compound & system & functional & remark & result \\
\hline
vacancy-compensated Y-doped HfO$_{2}$ (monoclinic, P21/c) with 6.25% Y on cation sites and 1.56% vacancies on O sites & clamped to the polar phase's (001) plane at -3% biaxial strain, in its own lowest orientation, one quasi-random Hf30Y2O63 cell & PBEsol & not checked against measurements & mean static relative permittivity at constant strain 17.1; static κ normal to the film at fixed strain, long axis out-of-plane, 2-fold axis in-plane 15.0; average high-frequency dielectric constant ε$_{∞}$ 4.95; lowest principal static dielectric constant at constant strain 14.6; intermediate principal static κ at fixed strain 17.7; largest principal static dielectric constant at fixed strain 18.8 \\
undoped tetragonal Hf$_{0.5}$Zr$_{0.5}$O$_{2}$ (P42/nmc) with charge-uncompensated vacancies on 6.25% of O sites & stress-free, one quasi-random Hf16Zr16O60 cell & LDA & the same calculation in r2SCAN+rVV10 missed its lab check & mean static relative permittivity at constant strain 49.5; lowest principal static dielectric constant at constant strain 20.4; intermediate principal static κ at fixed strain 60.8; largest principal static dielectric constant at fixed strain 67.4 \\
polar Pca2₁ ZrO$_{2}$ containing Gd on 6.25% of cation sites together with compensating O-site vacancies on 1.56% of O sites & (001) film at 0% biaxial strain, one quasi-random Zr30Gd2O63 cell & PBEsol & not checked against measurements & mean static relative permittivity at constant strain 27.6; κ along the surface normal of the film (static, fixed strain) 31.5; average high-frequency dielectric constant ε$_{∞}$ 5.42; static k value along the long a-axis at fixed strain 22.4; static dielectric constant along b at fixed strain 28.8; κ along the polar axis c (static, fixed strain) 31.5 \\
superlattice of alternating (100) layers of anatase TiO$_{2}$ and GeO$_{2}$ & 1 and 1 cation planes in turn, stress-free, space group P21/m, the ideal anatase cell's axes, single domain at 0 K and fixed strain & r2SCAN+rVV10 with PBEsol's Born charges and ε∞ & this method missed its lab check & isotropic average of the static dielectric tensor 19.9; out-of-plane static dielectric constant 19.9; static ε$_{r}$ (E ∥ a) 19.9; zero-frequency dielectric constant for E ∥ b 27.0; static k value in the c direction 12.8 \\
germanium-alloyed rutile TiO$_{2}$ containing 1 Ge in place of Ti per 8 formula units & (110) film at +2% biaxial strain, space group Cm, the ideal rutile cell's axes a ≤ b, single domain at 0 K and fixed strain & PBEsol & the same calculation in r2SCAN+rVV10 missed its lab check; a very soft mode makes the permittivity uncertain normal to the film; functionals disagree on whether it's polar; for one orientation of the dopants; the soft mode is very sensitive to the pseudopotentials; the cell is polar, so this may be a frozen ferroelectric's response; undoped rutile TiO2 comes out much too soft & isotropic average of the static dielectric tensor 261; out-of-plane static dielectric constant 291; static ε$_{r}$ (E ∥ a) 247; zero-frequency dielectric constant for E ∥ b 247; static k value in the c direction 290 \\
vacancy-compensated Ca-doped Hf$_{0.5}$Zr$_{0.5}$O$_{2}$ (monoclinic, P21/c) with 3.12% Ca on cation sites and 1.56% vacancies on O sites & clamped to the polar phase's (001) plane at +2% biaxial strain, in its own lowest orientation, one quasi-random Zr16Hf15CaO63 cell & PBEsol & not checked against measurements & mean static relative permittivity at constant strain 19.1; low-frequency clamped dielectric constant normal to the film, long and twofold axes in-plane 21.6; average high-frequency dielectric constant ε$_{∞}$ 5.04; lowest principal static dielectric constant at constant strain 16.2; intermediate principal static κ at fixed strain 19.6; largest principal static dielectric constant at fixed strain 21.6 \\
vacancy-compensated Sr-doped ZrO$_{2}$ (monoclinic, P21/c) with 3.12% Sr on cation sites and 1.56% vacancies on O sites & clamped to the polar phase's (001) plane at +2% biaxial strain, in its own lowest orientation, one quasi-random Zr31SrO63 cell & PBEsol & not checked against measurements & mean static relative permittivity at constant strain 20.6; low-frequency clamped dielectric constant normal to the film, long and twofold axes in-plane 23.1; average high-frequency dielectric constant ε$_{∞}$ 5.21; lowest principal static dielectric constant at constant strain 17.5; intermediate principal static κ at fixed strain 21.1; largest principal static dielectric constant at fixed strain 23.2 \\
ZrO$_{2}$ (Pca2₁) doped with Ge at 6.25% of the cation sublattice & (001) film at 0% biaxial strain, one quasi-random Zr30Ge2O64 cell & r²SCAN & not checked against measurements & mean static relative permittivity at constant strain 28.0; κ along the surface normal of the film (static, fixed strain) 32.3; average high-frequency dielectric constant ε$_{∞}$ 4.97; static k value along the long a-axis at fixed strain 20.7; static dielectric constant along b at fixed strain 31.0; κ along the polar axis c (static, fixed strain) 32.3 \\
polar o-phase of Hf$_{0.5}$Zr$_{0.5}$O$_{2}$ (Pca2₁) & (001) film at -2% biaxial strain, one quasi-random Hf16Zr16O64 cell & LDA & not checked against measurements & mean static relative permittivity at constant strain 21.4; κ along the surface normal of the film (static, fixed strain) 22.4; average high-frequency dielectric constant ε$_{∞}$ 5.34; static k value along the long a-axis at fixed strain 18.9; static dielectric constant along b at fixed strain 23.0; κ along the polar axis c (static, fixed strain) 22.4 \\
ZrO$_{2}$ (tetragonal, P42/nmc) with [Ge] = 12.5% of cation sites and the dopants filling consecutive cation planes normal to the FE-phase a axis one by one & stress-free, Zr28Ge4O64 cell & r²SCAN & the same calculation in r2SCAN+rVV10 missed its lab check; the tetragonal cell is distorted, and is tetragonal only on average & mean static relative permittivity at constant strain 38.2; lowest principal static dielectric constant at constant strain 20.8; intermediate principal static κ at fixed strain 45.6; largest principal static dielectric constant at fixed strain 48.2 \\
Ce-substituted Hf$_{0.5}$Zr$_{0.5}$O$_{2}$ (monoclinic, P21/c) with a Ce cation fraction of 6.25% & clamped to the polar phase's (001) plane at +1% biaxial strain, in its own lowest orientation, one quasi-random Hf15Zr15Ce2O64 cell & r2SCAN+rVV10 & not checked against measurements & mean static relative permittivity at constant strain 20.1; static κ normal to the film at fixed strain, long axis out-of-plane, 2-fold axis in-plane 16.7; average high-frequency dielectric constant ε$_{∞}$ 4.89; lowest principal static dielectric constant at constant strain 16.5; intermediate principal static κ at fixed strain 21.5; largest principal static dielectric constant at fixed strain 22.4 \\
tetragonal (P42/nmc) Hf0.5Zr0.5O2 with V on 12.5% of the cation sites and compensating vacancies on 3.12% of the cation sites & stress-free, one quasi-random Zr14Hf13V4O64 cell & LDA & the same calculation in r2SCAN+rVV10 missed its lab check; the tetragonal cell is distorted, and is tetragonal only on average & mean static relative permittivity at constant strain 30.1; lowest principal static dielectric constant at constant strain 21.6; intermediate principal static κ at fixed strain 30.7; largest principal static dielectric constant at fixed strain 38.2 \\
polar Pca2₁ ZrO$_{2}$ containing Ba on 3.12% of cation sites together with compensating O-site vacancies on 1.56% of O sites & stress-free, one quasi-random Zr31BaO63 cell & r²SCAN & - & mean static relative permittivity at constant strain 26.2; static k value along the long a-axis at fixed strain 22.5; static dielectric constant along b at fixed strain 27.5; κ along the polar axis c (static, fixed strain) 28.6 \\
indium and niobium co-doped tetragonal-phase ZrO$_{2}$ (P42/nmc), at 6.25% and 6.25% of cation sites, respectively & stress-free, one quasi-random Zr28In2Nb2O64 cell & LDA & the same calculation in r2SCAN+rVV10 missed its lab check & mean static relative permittivity at constant strain 51.9; lowest principal static dielectric constant at constant strain 19.5; intermediate principal static κ at fixed strain 66.4; largest principal static dielectric constant at fixed strain 69.7 \\
TiO$_{2}$ in the rutile structure with Al on 1 of the Ti sites and F on 1 of the O sites in 8 formula units & lowest arrangement found, (110) film at +2% biaxial strain, space group P1, the ideal rutile cell's axes a ≤ b, single domain at 0 K and fixed strain & PBEsol & the same calculation in r2SCAN+rVV10 missed its lab check; the cell is polar, so this may be a frozen ferroelectric's response; undoped rutile TiO2 comes out much too soft & isotropic average of the static dielectric tensor 130; out-of-plane static dielectric constant 76.3; static ε$_{r}$ (E ∥ a) 130; zero-frequency dielectric constant for E ∥ b 136; static k value in the c direction 125 \\
cation-codoped polar orthorhombic Hf$_{0.5}$Zr$_{0.5}$O$_{2}$ containing Gd (12.5% of cation sites) and Ta (12.5% of cation sites) & stress-free, one quasi-random Hf12Zr12Gd4Ta4O64 cell & r2SCAN+rVV10 & - & mean static relative permittivity at constant strain 24.7; static k value along the long a-axis at fixed strain 21.3; static dielectric constant along b at fixed strain 27.0; κ along the polar axis c (static, fixed strain) 26.0 \\
perovskite compound CaZrO$_{3}$ & (001) film at +1% biaxial strain, space group P21/m, pseudocubic axes a ≤ b, single domain at 0 K and fixed strain & LDA & not checked against measurements & isotropic average of the static dielectric tensor 43.5; out-of-plane static dielectric constant 27.1; static ε$_{r}$ (E ∥ a) 33.5; zero-frequency dielectric constant for E ∥ b 69.9; static k value in the c direction 27.1 \\
polar Pca2₁ HfO$_{2}$ containing Nd on 18.8% of cation sites together with compensating O-site vacancies on 4.69% of O sites & stress-free, one quasi-random Hf26Nd6O61 cell & LDA & the polar phase is strongly distorted & mean static relative permittivity at constant strain 22.9; static k value along the long a-axis at fixed strain 21.5; static dielectric constant along b at fixed strain 23.6; κ along the polar axis c (static, fixed strain) 23.5 \\
monoclinic (P21/c) HfO2 with Mg on 6.25% of the cation sites and Ta on 12.5% of the cation sites & stress-free, one quasi-random Hf26Ta4Mg2O64 cell & r2SCAN+rVV10 & - & mean static relative permittivity at constant strain 18.1; lowest principal static dielectric constant at constant strain 14.8; intermediate principal static κ at fixed strain 18.8; largest principal static dielectric constant at fixed strain 20.6 \\
m-phase ZrO$_{2}$ (P21/c) containing magnesium at 3.12% and tungsten at 3.12% of all cations & stress-free, one quasi-random Zr30MgWO64 cell & HSE06 & - & mean static relative permittivity at constant strain 19.8; lowest principal static dielectric constant at constant strain 16.4; intermediate principal static κ at fixed strain 20.5; largest principal static dielectric constant at fixed strain 22.4 \\
Ca-doped SrTiO$_{3}$ perovskite (4 Ca replacing Sr per 8 f.u.) & one quasi-random cell, (111) film at 0% biaxial strain, space group P1, pseudocubic axes a ≤ b ≤ c, single domain at 0 K and fixed strain & r2SCAN+rVV10 with PBEsol's Born charges and ε∞ & this method missed its lab check; the perovskite cell's tilts and polarity may come from its cation order; a very soft mode makes the permittivity uncertain normal to the film; the cell is polar, so this may be a frozen ferroelectric's response; omits the quantum motion that keeps real SrTiO3 non-polar & isotropic average of the static dielectric tensor 239; out-of-plane static dielectric constant 215; static ε$_{r}$ (E ∥ a) 163; zero-frequency dielectric constant for E ∥ b 510; static k value in the c direction 43.0 \\
Hf$_{0.5}$Zr$_{0.5}$O$_{2}$ in the tetragonal P42/nmc phase with 3.12% anion-site N substitution and compensating vacancies on 1.56% of the O sites & clamped to the polar phase's (001) plane at 0% biaxial strain, in its own lowest orientation, one quasi-random Hf16Zr16O61N2 cell & LDA & the same calculation in r2SCAN+rVV10 missed its lab check; linear only in small fields & mean static relative permittivity at constant strain 45.6; clamped static out-of-plane κ for a fourfold axis lying in the film plane 61.8; lowest principal static dielectric constant at constant strain 20.5; intermediate principal static κ at fixed strain 50.5; largest principal static dielectric constant at fixed strain 65.9 \\
polar Pca2₁ Hf$_{0.5}$Zr$_{0.5}$O$_{2}$ containing Y on 6.25% of cation sites together with compensating O-site vacancies on 1.56% of O sites & (111) film at +1% biaxial strain, one quasi-random Hf15Zr15Y2O63 cell & r²SCAN & not checked against measurements & mean static relative permittivity at constant strain 25.0; κ along the surface normal of the film (static, fixed strain) 23.8; average high-frequency dielectric constant ε$_{∞}$ 4.79; static k value along the long a-axis at fixed strain 21.0; static dielectric constant along b at fixed strain 26.5; κ along the polar axis c (static, fixed strain) 27.4 \\
zinc-doped TiO$_{2}$ anatase (1 Zn in place of titanium and 1 vacant oxygen site in 8 formula units) & lowest arrangement found, stress-free, space group Cm, the ideal anatase cell's axes a ≤ b, single domain at 0 K and fixed strain & r2SCAN+rVV10 with PBEsol's Born charges and ε∞ & this method missed its lab check; the cell is polar, so this may be a frozen ferroelectric's response & isotropic average of the static dielectric tensor 37.6; static ε$_{r}$ (E ∥ a) 37.3; zero-frequency dielectric constant for E ∥ b 52.1; static k value in the c direction 23.5 \\
tetragonal (P42/nmc) ZrO2 with Sr on 3.12% of the cation sites and compensating vacancies on 1.56% of the O sites & stress-free, one quasi-random Zr31SrO63 cell & r²SCAN & the same calculation in r2SCAN+rVV10 missed its lab check; functionals disagree widely & mean static relative permittivity at constant strain 66.1; lowest principal static dielectric constant at constant strain 24.2; intermediate principal static κ at fixed strain 86.3; largest principal static dielectric constant at fixed strain 87.8 \\
perovskite (CaTiO$_{3}$)_8 cell with Sc occupying 1 and Ta occupying 1 of the Ti positions & lowest arrangement found, stress-free, space group P1, pseudocubic axes a ≤ b ≤ c, single domain at 0 K and fixed strain & r2SCAN+rVV10 with PBEsol's Born charges and ε∞ & this method missed its lab check; the cell is polar, so this may be a frozen ferroelectric's response; r2SCAN+rVV10 overestimates undoped CaTiO3's permittivity & isotropic average of the static dielectric tensor 129; static ε$_{r}$ (E ∥ a) 138; zero-frequency dielectric constant for E ∥ b 139; static k value in the c direction 109 \\
tetragonal (P42/nmc) Hf0.5Zr0.5O2 with Lu on 6.25% of the cation sites and compensating vacancies on 1.56% of the O sites & stress-free, one quasi-random Hf15Zr15Lu2O63 cell & HSE06 & the same calculation in r2SCAN+rVV10 missed its lab check & mean static relative permittivity at constant strain 50.1; lowest principal static dielectric constant at constant strain 20.2; intermediate principal static κ at fixed strain 58.2; largest principal static dielectric constant at fixed strain 71.9 \\
anatase TiO$_{2}$ co-doped with 2 Y substituting for Ti and 2 interstitial Li per 8 formula units & lowest arrangement found, stress-free, space group P-1, the ideal anatase cell's axes a ≤ b, single domain at 0 K and fixed strain & r2SCAN+rVV10 with PBEsol's Born charges and ε∞ & this method missed its lab check; the anatase cell is partly reconstructed & isotropic average of the static dielectric tensor 34.1; static ε$_{r}$ (E ∥ a) 44.4; zero-frequency dielectric constant for E ∥ b 31.2; static k value in the c direction 26.6 \\
tetragonal (P42/nmc) HfO2 with Al on 6.25% of the cation sites, compensating vacancies on 1.56% of the O sites and uncompensated vacancies on 3.12% of the O sites & stress-free, one quasi-random Hf30Al2O61 cell & LDA & the same calculation in r2SCAN+rVV10 missed its lab check; the tetragonal cell is distorted, and is tetragonal only on average & mean static relative permittivity at constant strain 26.0; lowest principal static dielectric constant at constant strain 21.1; intermediate principal static κ at fixed strain 27.7; largest principal static dielectric constant at fixed strain 29.3 \\
polar Pca2₁ phase of ZrO$_{2}$ doped with N on 3.12% of anion sites and compensated by vacancies on 1.56% of O sites & (001) film at -2% biaxial strain, Zr32O61N2 cell & r²SCAN & not checked against measurements & mean static relative permittivity at constant strain 24.0; κ along the surface normal of the film (static, fixed strain) 27.2; average high-frequency dielectric constant ε$_{∞}$ 5.13; static k value along the long a-axis at fixed strain 20.6; static dielectric constant along b at fixed strain 24.2; κ along the polar axis c (static, fixed strain) 27.2 \\
monoclinic (P21/c) ZrO2 with Y on 18.8% of the cation sites and compensating vacancies on 4.69% of the O sites & stress-free, one quasi-random Zr26Y6O61 cell & HSE06 & - & mean static relative permittivity at constant strain 18.4; average high-frequency dielectric constant ε$_{∞}$ 4.28; lowest principal static dielectric constant at constant strain 16.4; intermediate principal static κ at fixed strain 18.9; largest principal static dielectric constant at fixed strain 20.0 \\
superlattice of alternating (111) layers of perovskite SrTiO$_{3}$ and LaScO$_{3}$ & 1 and 1 cation planes in turn, stress-free, space group Pc, pseudocubic axes a ≤ b ≤ c, single domain at 0 K and fixed strain & r2SCAN+rVV10 with PBEsol's Born charges and ε∞ & this method missed its lab check; the cell is polar, so this may be a frozen ferroelectric's response; omits the quantum motion that keeps real SrTiO3 non-polar & isotropic average of the static dielectric tensor 41.1; out-of-plane static dielectric constant 42.9; static ε$_{r}$ (E ∥ a) 41.5; zero-frequency dielectric constant for E ∥ b 40.9; static k value in the c direction 40.9 \\